[GGA-PBEsol] monoclinic NNbTa [P2₁/m]: near-Fermi-level density of states (DOS, window half-width ≈ 0.2 eV) = 0.380 states/eV per atom
[r²SCAN+D3(BJ)] rhombohedral GaSnTe [R-3m]: near-Fermi-level density of states (DOS, window half-width ≈ 0.2 eV) = 0.061 states/eV per atom
[r²SCAN] YRu4Sn6 [I-42m], (001) surface, 4.9 Å film (remark: doubtful): near-Fermi-level density of states (DOS, window half-width ≈ 0.2 eV) = 1.098 states/eV per atom
[WC] (1 0 0) tetragonal CaGaZn₃ surface [I4mm], d_slab = 8.3 Å: near-Fermi-level density of states (DOS, window half-width ≈ 0.2 eV) = 0.398 states/eV per atom
[r²SCAN] Ca₄Sr₃, film with its surfaces parallel to the (101) planes, ~9 Å thick ({710} of the parent cubic lattice): near-Fermi-level density of states (DOS, window half-width ≈ 0.2 eV) = 1.155 states/eV per atom
[GGA-PBEsol] (0 1 0) orthorhombic Au₃Cu₂In surface [Cmmm], d_slab = 12.9 Å: near-Fermi-level density of states (DOS, window half-width ≈ 0.2 eV) = 0.317 states/eV per atom
[MGGAC] tetragonal Cr₄FeNb₅ [P4/mmm]: near-Fermi-level density of states (DOS, window half-width ≈ 0.2 eV) = 0.869 states/eV per atom, spin polarization near the Fermi level = -44.38 %, maximum spin magnetic moment on a single atom = 1.729 μB
[r²SCAN+SOC] (10-10) rhombohedral Au₃GeSc₄ surface [R-3m], d_slab = 6.8 Å: near-Fermi-level density of states (DOS, window half-width ≈ 0.2 eV) = 0.646 states/eV per atom